Calculated properties

LDA gives Zr4AsSe3S2 (C2/m) (remark: doubtful: it includes the strain energy of another functional's geometry) a ΔH_mix relative to Zr4AsSe5 (C2/m) and Zr4AsS5 (C2/m) of -3.809 meV/atom.